According to DFT-PBE, the Hg5SSe2Te2 (11-20) surface [R3m, no. 160] (thickness t = 6.8 Å) has an electron affinity of 4.57 eV.

At the DFT-PBEsol level, the MgScPtSi (10-10) surface [P6_3mc, no. 186] (thickness t = 3.7 Å) shows a work function φ of 3.00 eV.